DFT results

Formula	System	Functional	Remark	Energy of mixing from GaSe and GaS as such sheets [meV/atom]
Ga6Se5S	sheet	PBE+D3(BJ)	doubtful: it includes the strain energy of another functional's geometry	1.545
Ga6SeS5	two-dimensional crystal	SCAN	doubtful: it includes the strain energy of another functional's geometry	1.757
ordered GaSe0.75S0.25	two-dimensional crystal	PBE+D4	doubtful: it includes the strain energy of another functional's geometry	4.799